First-principles data

formula & symmetry & method & heat of formation [eV per atom] \\
\hline
monoclinic SnHg2TeSSe & No. 4 & DFT (r2SCAN) & -0.23 \\